Computed values

Within DFT (PBEsol), Mo diffusion along the Σ5 (210)[001] symmetric tilt grain boundary in fcc Rh (remark: the same calculation in r2SCAN missed its lab check) is found to have an activation energy Q for diffusion parallel to [001], incl. any defect formation of 2.33 eV, an activation energy Q for diffusion parallel to [1-20], incl. any defect formation of 2.60 eV, an activation energy in the easiest direction minus the bulk value of -1.90 eV and a segregation-corrected activation energy difference, Qgb + E_seg − Q_bulk (easiest direction) of -1.97 eV.
An In atom (bonded to 6 O; 2.97 Å from the defect) at an O vacancy holding two H (charge +2; as one H on metal and a hydroxyl; the missing O was bonded to 3 In; nearest metals In at 1.9 Å, In at 2.2 Å, In at 2.7 Å, In at 3.1 Å and In at 3.3 Å) in a-In-Zn-O (cation ratio In:Zn = 5:1) was studied in DFT (r2SCAN) (remark: such values missed their lab check, which had only other elements; a learned potential made the glass), where its ¹¹⁵In quadrupolar coupling constant C_Q equals -366 MHz and its quadrupolar asymmetry equals 0.43.
Within LAK on r2SCAN geometries, an O atom (of a hydroxyl; neighbours Ga at 2.03 Å (which has 5 O), Ga at 2.10 Å (5 O), In at 2.31 Å (6 O); H at 0.971 Å; 0.97 Å from the defect) at interstitial H (charge +1; as a hydroxyl; nearest metals Ga at 2.5 Å, In at 2.6 Å, Ga at 2.6 Å, Ga at 2.7 Å and In at 2.8 Å) in a-In-Ga-O (cation ratio In:Ga = 1:1) (remark: such values missed their lab check; a learned potential made the glass; includes a lasting rearrangement of the glass) is found to have a ¹⁷O quadrupole coupling constant (C_Q) of -7.04 MHz and a quadrupolar asymmetry of 0.32.
A substitutional lanthanum impurity at the silicon site in CN4Si2 in Aea2, no. 41 was studied in r2SCAN with HSE06 band edges + a polaron self-interaction correction (remark: the carriers may be the host's own; less sure for a partly filled d or f shell; the host's gap may be too narrow; this method missed its lab check), where its (0/1−) level relative to the valence band maximum equals 1.65 eV and its (0/1−) level's depth below the conduction band minimum equals 4.12 eV.
Within RPBE//rev-vdW-DF2, the dissociation of adsorbed CH3CH2I into adsorbed CH3CHI and H on CH2CHCH2-precovered Ir(111) (2.9 CH2CHCH2 per nm²) (surface cell area 1.03 nm²) (remark: not checked against measurements) is found to have a ΔE of reaction with adsorbates at infinite separation of 0.38 eV.
Within DD-PBE0 on r2SCAN geometries, an extra Mo atom in amorphous Y2Si2O7 (charge +2, mean over cells) (remark: not checked against measurements; a learned potential made the glass; a lower path may be missing) is found to have an effective migration barrier over 10 Å, measured from the lowest site of 3.36 eV.
Pt(111) with adsorbed AlH3(N(CH3)3) was studied in RPBE//rev-vdW-DF2 (remark: the same calculation in rev-vdW-DF2 missed its lab check), where its chemisorption or physisorption energy (negative if bound) equals 0.31 eV and its formation energy relative to Al(s), CH4(g), NH3(g) and H2(g) equals 3.69 eV.
Within LAK on r2SCAN geometries, an O atom (bonded to 1 In, 1 Ga and 1 Zn; 3.53 Å from the defect) at interstitial H (charge -1; as a hydroxyl; nearest metals Ga at 2.4 Å, Zn at 2.4 Å, In at 2.5 Å, In at 2.8 Å and Ga at 3.3 Å) in amorphous InGaZnO4 generated with a cooling rate of 3 K/ps (remark: such values missed their lab check; a learned potential made the glass; it may ionize in a larger cell; metals trap two of the electrons, and in HSE06 such forms are almost never as stable as charge +1; includes a lasting rearrangement of the glass) is found to have a ¹⁷O quadrupole coupling constant (C_Q) of 3.38 MHz.
Within DFT (r2SCAN), P_Ni at the NiSi2(111) (Si-terminated)/TiN(111) (N-terminated) coincidence interface (area per solute 0.88 nm², supercell with 7:12 surface cells, rotation angle 10.9°, in-plane strains in TiN of -2.8% and -2.8%) (remark: not checked against measurements; an idealized interface, with no sites tried inside the TiN) is found to have a solute segregation energy to the energetically preferred site from a substitutional site in bulk NiSi2 (negative if bound) of -2.57 eV.
Within ωB97M-V/SMD//B3LYP-D4, the aqueous cleavage of the Ge-H bond of GeH2(GeH3)-H (a cluster model of germanium) by F⁻ with NH4⁺ (direct reaction with 1 M pre-associated etchant without forming an adduct, 3 extra explicit solvent waters) (remark: this method missed its lab check) is found to have a relative electronic energy of the pre-reactive complex (separated reactants set to zero) of -24.5 kJ/mol, an electronic energy of the transition state relative to the separated reactants (Ge-F forms, Ge-H breaks and H transfer) of 104.8 kJ/mol and a product complex (PC) electronic energy relative to infinitely separated reactants of 11.0 kJ/mol.
The band of the O-H stretch of hydrogen-bonded OH bonded to Hf and Si (one mode per cell) at the reacting site before the step O-HfCl3* + H2O2 → O-HfCl2(OOH)* + HCl (earlier: HfCl4 binds at O-H and loses Cl as HCl) on SiO2(101) (α-cristobalite, 4.9 single silanols/nm²) (cell area 1.6 nm²) was studied in HSE06-D3(BJ) (remark: not checked against measurements), where its out-of-plane IR intensity per cell equals 0.2 km/mol.
Within DFT (PBEsol), B randomly substituted for Si in CoSi in P2_13, no. 198 (defect site fraction 3.1/100 overall, 6% on Si sites, spin-polarized with FM initial guess) is found to have an RMS atomic displacement from lattice sites of 0.05 Å and an ε₁,max over all cells, relative to the perfect crystal at equal volume, ±2 points of 0.3 %.